Simulation summary

r2SCAN meta-GGA gives rhombohedral calcium yttrium sulfide (CaYS₂) (R3̄m, No. 166) a calculated VBM–CBM gap of 0.00 eV.
r2SCAN meta-GGA gives tetragonal LiCePO (P4/nmm, No. 129) a calculated VBM–CBM gap of 0.24 eV.
HSE06 hybrid DFT predicts that monoclinic potassium lithium zirconium telluride (K₂Li₂ZrTe₄) (C2/m, No. 12) has a calculated VBM–CBM gap of 0.90 eV.
HSE06 hybrid DFT predicts that rhombohedral rubidium bismuth hafnium oxide (RbBiHf₂O₆) (R3, No. 146) has a calculated VBM–CBM gap of 4.85 eV.
r²SCAN+rVV10 gives cubic Mg₃SbBr₃ (Pm3̄m, No. 221) a calculated VBM–CBM gap of 1.54 eV.
HSE06+D3 gives C6H4O4N4 (P-1) a calculated VBM–CBM gap of 2.46 eV.
G0W0 with spin-orbit coupling gives rhombohedral francium chloride (FrCl₃) (R3̄m, No. 166) a calculated VBM–CBM gap of 5.25 eV.
HSE06 hybrid DFT predicts that cubic platinum tin telluride (PtSnTe) (P2₁3, No. 198) has a calculated VBM–CBM gap of 0.25 eV.